Simulation summary

Q: What does DFT (r2SCAN) give for the (21-30) facet of Hf2Ge in P-62m?
A: The E_surf is 2.1 J m⁻².

Q: What does DFT (r2SCAN) give for the (001) facet of SnTi2Zr in Cmcm?
A: The E_vac − E_F is 4.1 eV.

Task: estimate the DFT (r2SCAN) result for AlZr16Si7 in I422.
Answer: V/N 20 Å³ per atom

Task: estimate the DFT (r2SCAN) result for the (001) facet of Sn2Cu9Y in P4/mbm.
Answer: E_surf 1.3 J m⁻²